{"compound": "monoclinic HfO2", "space_group": "P21/c", "system": "Bi on Hf's site, net spin 0 μB at charge +1 and 1 μB at charge 0", "method": "HISS", "remark": "one charge is never the lowest (negative U); such barriers missed their lab check, and real ones can be far lower", "classical electron trapping barrier from configuration-coordinate potential energy curves, defect charge +1 before capture [eV]": 1.27, "Marcus barrier for conduction-band electron capture by the +1 charge state [eV]": 1.34}